First-principles data

r2SCAN predicts that As substituting for Ga in indium gallium zinc oxide (R3m, #160) (ordered cell, neutral defect) has a separation between the arsenic atom and each of its 2 nearest oxygen atoms of 1.93 Å, a 3rd shortest As–O interatomic distance of 1.98 Å, an As–O distance (4th nearest O atom) of 2.13 Å and an As–O distance (5th nearest O atom) of 2.25 Å.